Computed values

With evGW@r²SCAN, we obtain for PbSn4O9 (#5) a calculated smallest valence-to-conduction band gap at the same k-point of 5.093 eV. Calculations on InB3N4 (#38) (-0.75% biaxial strain in the (010) plane) with HSE yield a calculated smallest valence-to-conduction band gap at the same k-point of 2.057 eV, a directionally averaged hole effective mass (harmonic mean) of 0.745 m0, an energy relative to the unstrained structure of 1.885 meV atom⁻¹ and an average of the two in-plane principal stresses (tension taken as positive) of -4.017 GPa. Calculations on Nb2Co2GaSb (#122) with HSE yield a calculated smallest valence-to-conduction band gap at the same k-point of 1.261 eV. With vdW-DF2, we obtain for GaBN2 (#115) a calculated smallest valence-to-conduction band gap at the same k-point of 3.946 eV. Calculations on B2Cl3I3 (#174) (at 1 GPa) with HSE06+D3 yield a calculated smallest valence-to-conduction band gap at the same k-point of 3.715 eV. Calculations on a two-dimensional structure of Ge2SeTe (-1.5% biaxial strain in its plane) with vdW-DF-cx yield a calculated smallest valence-to-conduction band gap at the same k-point of 0.813 eV. With HSE06+D3, we obtain for SO2 (#41) (+1.6% uniaxial strain along [100], other dimensions held) a calculated smallest valence-to-conduction band gap at the same k-point of 5.191 eV and a median photon energy hν for optical transitions of 11.71 eV. With HSE06+D3, we obtain for ZrTi3Se12 (#8) (+1% uniaxial strain along [100]) a calculated smallest valence-to-conduction band gap at the same k-point of 0.871 eV, an energy relative to the unstrained structure of 0.505 meV atom⁻¹ and a uniaxial tensile stress (negative in compression) of 0.903 GPa. With HSE06@PBE, we obtain for ZnSn3O4 (#99) a calculated smallest valence-to-conduction band gap at the same k-point of 2.300 eV. Calculations on GaSeTe (#1) with HSE yield a calculated smallest valence-to-conduction band gap at the same k-point of 1.231 eV. Calculations on Ge2Sb2Se5 (Cm) (+1% uniaxial strain along [100]) with LDA (remark: doubtful: the gap is so narrow that the bands may be crossed or inverted) yield a calculated smallest valence-to-conduction band gap at the same k-point of 0.066 eV. With HSE06+D3, we obtain for Bi5SbS4Te5 (#156) a calculated smallest valence-to-conduction band gap at the same k-point of 0.594 eV. With TASK, we obtain for LaSH (#187) (at 3 GPa) a calculated smallest valence-to-conduction band gap at the same k-point of 3.472 eV. With LDA, we obtain for Zn4SSe3 (#38) a calculated smallest valence-to-conduction band gap at the same k-point of 1.143 eV. Calculations on Pb3STeSe (C2/m) (+2.4% biaxial strain in the (100) plane, other dimensions held) with r²SCANh yield a calculated smallest valence-to-conduction band gap at the same k-point of 1.197 eV, an energy relative to the unstrained structure of 10.27 meV atom⁻¹ and an average of the two in-plane principal stresses (tension taken as positive) of 2.025 GPa. With HSE, we obtain for CaZrSeO6 (P312) a calculated smallest valence-to-conduction band gap at the same k-point of 4.097 eV.